{"formula": "clean W(110) surface", "case": "MoOF4 adsorbed, 1.13 nm² surface unit cell", "xc": "r2SCAN+rVV10", "remark": "the adsorbed molecule has a nearly broken bond", "d_min(Mo_molecule–W_surface) [Å]": 2.69, "d_min(F_molecule–W_surface) [Å]": 2.00, "d_min(O_molecule–W_surface) [Å]": 2.01, "percentage elongation of the most stretched Mo-F bond of the adsorbate [%]": 22, "q_Bader of the adsorbed molecule [e]": -1.71}